DFT results

| compound | case | functional | remark | result |
|---|---|---|---|---|
| amorphous In-Ga-Zn oxide (In:Ga:Zn = 1:3:2) | O atom (bonded to 2 In and 1 Ga; 3.38 Å from the defect) at interstitial H (charge +1; as a hydroxyl; nearest metals Ga at 2.5 Å, Ga at 2.6 Å, In at 2.9 Å, In at 3.3 Å and Zn at 3.5 Å) | r²SCAN | such values missed their lab check; a learned potential made the glass | ¹⁷O quadrupolar coupling constant C_Q 4.87 MHz; quadrupolar asymmetry 0.20 |
| melt-quenched amorphous InGaZnO4 (quench rate 270 K/ps) | O atom (bonded to 1 In, 1 Ga and 1 Zn at 1.92 to 2.07 Å), defect-free quenched configuration #7 | LAK on r²SCAN geometries | such values missed their lab check; a learned potential made the glass; the sign means little, as η is near 1 | ¹⁷O quadrupolar coupling constant C_Q -5.34 MHz |
| amorphous oxide with a metal composition of In:Ga:Zn = 2:1:1 | O atom (neighbours Ga at 1.87 Å (which has 3 O), Zn at 2.02 Å (4 O), In at 2.22 Å (5 O), In at 2.31 Å (6 O); 2.91 Å from the defect) at interstitial H (charge -1; as H on metal; nearest metals Ga at 1.5 Å, In at 2.3 Å, In at 2.9 Å, In at 3.1 Å and In at 3.3 Å) | r²SCAN | such values missed their lab check; a learned potential made the glass; usually not the lowest form at this charge; includes a lasting rearrangement of the glass | ¹⁷O quadrupolar coupling constant C_Q -3.15 MHz; quadrupolar asymmetry 0.35 |
| amorphous oxide with a metal composition of In:Ga:Zn = 1:2:1 | O atom (bonded to 3 Ga; to 1 In and 2 Ga without the defect; 3.93 Å from the defect) at an O vacancy (charge 0; the missing O was bonded to 3 In and 1 Ga; nearest metals In at 1.3 Å, Ga at 2.0 Å, In at 2.4 Å, In at 2.5 Å and Zn at 3.1 Å) | HSE06 on r²SCAN geometries | such values missed their lab check; a learned potential made the glass | ¹⁷O quadrupolar coupling constant C_Q 5.61 MHz |
| amorphous oxide with a metal composition of In:Ga:Zn = 3:1:2 | O atom (bonded to 3 In and 1 Zn at 2.06 to 2.34 Å), defect-free quenched configuration #3 | r²SCAN with semicore states | such values missed their lab check; a learned potential made the glass | ¹⁷O quadrupolar coupling constant C_Q -1.96 MHz |
| amorphous oxide with a metal composition of In:Ga:Zn = 2:1:3 | O atom (neighbours Ga at 1.93 Å (which has 4 O), Zn at 2.02 Å (3 O), Zn at 2.13 Å (4 O), In at 2.14 Å (5 O); 2.79 Å from the defect) at an O vacancy holding one H (charge +1; as H on metal; the missing O was bonded to 1 In, 1 Ga and 2 Zn; nearest metals Ga at 1.8 Å, Zn at 2.0 Å, Zn at 2.4 Å, In at 2.6 Å and Zn at 3.5 Å) | LAK on r²SCAN geometries | such values missed their lab check; a learned potential made the glass | ¹⁷O quadrupolar coupling constant C_Q 4.19 MHz; quadrupolar asymmetry 0.86 |
| amorphous oxide with a metal composition of In:Ga:Zn = 10:1:1 | O atom (bonded to 4 In at 2.05 to 2.41 Å), defect-free quenched configuration #2 | LAK on r²SCAN geometries | such values missed their lab check; a learned potential made the glass | ¹⁷O quadrupolar coupling constant C_Q 1.81 MHz |
| amorphous oxide with a metal composition of In:Ga:Zn = 1:3:6 | O atom (bonded to 1 Ga and 3 Zn; 2.95 Å from the defect) at an O vacancy (charge 0; the missing O was bonded to 1 In and 2 Zn; nearest metals Zn at 1.6 Å, Zn at 1.7 Å, In at 1.9 Å, Zn at 3.0 Å and Zn at 3.0 Å) | HSE06 on r²SCAN geometries | such values missed their lab check; a learned potential made the glass | ¹⁷O quadrupolar coupling constant C_Q 2.23 MHz |